Calculated properties

[rev-vdW-DF2] amorphous SiO2 with 4.1 OH per nm², band of the bend of OH bonded to Si (mixed with the Si-O stretch of OH bonded to Si; the lower in wavenumber of 2 such; one mode per cell) at the reacting site before the step O-SiHCl2* + H2O → O-SiHCl(OH)* + HCl (earlier: SiHCl3 binds at O-H and loses Cl as HCl), 1.5 nm² cell (remark: not checked against measurements; one small patch, and a learned potential made the glass): IR intensity per cell with the field normal to the surface = 110 km/mol
[r²SCAN+rVV10] (0001) face of beta-Si3N4 carrying 6.0 NH2 sites and 6.0 NH sites per nm², band of the umbrella of CH3 bonded to C (one mode per cell) at the reacting site after the step N-H* + Ru(EtCp)(dmpd) → N-Ru(EtCp)* + Hdmpd (dmpd = 2,4-dimethylpentadienyl), in-plane cell area of 1.5 nm² (remark: not checked against measurements; the product may have lower forms): IR intensity per cell with the field normal to the surface = 1.9 km/mol
[DFT (PBEsol)] clean Si(001)-(2×1) surface, band of the Si-Ge stretch of GeH2 bonded to C and Si (mixed with the motion of the slab's own bonds; rock of GeH2 bonded to C and Si; one mode per cell) at the reacting site after the step GeH3CH3(g) → GeH2CH3* + H* (at the two atoms of one dimer (bare Si and bare Si)), in-plane cell area of 2.4 nm² (remark: not checked against measurements; the product may have lower forms; less sure, as it couples to atoms that were held): IR intensity per cell with the field normal to the surface = 0.1 km/mol